According to r²SCAN, an As vacancy with added F near the Al2O3/Ga-terminated GaAs(001) interface (1.7 Å into the GaAs from interface 1, the upper cation-terminated (001) face of GaAs against Al2O3) (remark: one site in one model; a metastable level in HSE06; includes a wider rearrangement of the stack; its depth differs with its charge; the same calculation in HSE06 missed its lab check) has a -1/-2 trap level above the GaAs valence band edge of 0.36 eV.